formula  space group  method  net magnetic moment μ [Bohr magnetons per atom]
Ba3Nb2O8  R-3  DFT-r2SCAN  0.0
Cu$_{6}$Au$_{5}$Si  Immm  DFT-r2SCAN  0.0